WC-type MoC was studied in PBE, where its density of states within about 0.2 eV of the Fermi level equals 0.207 states/eV per atom and its mean Fermi velocity equals 5.726 10⁵ m/s.